Simulation summary

a freestanding (112)-oriented tetragonal HfO2 (P42/nmc) thin film with a thickness of 8 cation layers (indexed using lattice constants 3.6 × 3.6 × 5.2 Å, double-sided O adsorption as peroxo species, +1 O per face per lateral cell of 36 Å²) was studied in LDA on r2SCAN+rVV10 geometries (remark: not checked against measurements), where its surface energy per unit area (mean of both faces, relative to the crystal and free O2 at 0 K) equals 1.53 J/m^2, its ΔE vs. bulk m-phase (P21/c) and free O2 at 0 K equals 549.0 meV per cation, its energy of the uncleaved crystal above the bulk monoclinic phase (space group P21/c) equals 114.6 meV per cation, its adsorption energy per O atom as peroxide, relative to the bare film and O2 (negative if favorable) equals -0.866 eV and its magnitude of the vacuum-level step across the film equals 0.98 eV. a free-standing (010) film of 6 cation layers cut from monoclinic (P21/c) Hf0.5Zr0.5O2 (Hf and Zr in alternate planes, with 1 × (O replaced by 2 F) on each face per 27 Å² cell) was studied in one-shot HSE06 on r2SCAN+rVV10 orbitals and geometries (remark: not checked against measurements), where its surface energy per unit area (mean of both faces, relative to the crystal and free HF and H2O at 0 K) equals 0.19 J/m^2, its energy with respect to the bulk monoclinic (P21/c) phase and isolated HF and H2O molecules at 0 K equals 53.2 meV per cation, its ΔE per O → 2 F exchange vs. the bare slab (HF in, H2O out, negative if favorable) equals -1.929 eV and its ionization potential change ΔI compared with the bare slab (bulk valence band top to vacuum level, both faces averaged) equals -0.02 eV. a freestanding (001)-oriented tetragonal ZrO2 (P42/nmc) thin film with a thickness of 6 cation layers (clean (1×2) slab, indexed to a 3.6 Å × 3.6 Å × 5.2 Å cell) was studied in HSE06 on r2SCAN+rVV10 geometries (remark: not checked against measurements), where its surface energy per unit area (mean of both faces) equals 1.27 J/m^2, its energy measured from that of the bulk P21/c monoclinic structure equals 437.5 meV per cation, its energy of the uncleaved crystal above the bulk monoclinic phase (space group P21/c) equals 95.3 meV per cation and its magnitude of the vacuum-level step across the film equals 0.00 eV. a free-standing TiO2(101) thin film (rutile, P42/mnm, 6 cation layers) (2×1 slab, coverage of 1 H2O per 50 Å² on each face) was studied in one-shot HSE06 on r2SCAN+rVV10 orbitals and geometries (remark: the same calculation in r2SCAN+rVV10 missed its lab check), where its surface energy per unit area (mean of both faces, relative to the crystal and free H2O at 0 K) equals 0.69 J/m^2 and its total-energy change on adsorption per H2O added to the pristine slab (negative if stabilizing) equals -1.299 eV.